DFT results

Within r²SCAN with HSE06 band edges, Ru in an interstitial position in Al7BN8 [Cm] (ordered alloy) (remark: a lower state may be missing; less sure for a partly filled d or f shell; the carriers may be the host's own; a charge may not be stable; the host's gap may be too narrow) is found to have a trap level E_t − E_v (2−/−) of 4.63 eV and a trap depth E_c − E_t (2−/−) of 0.46 eV.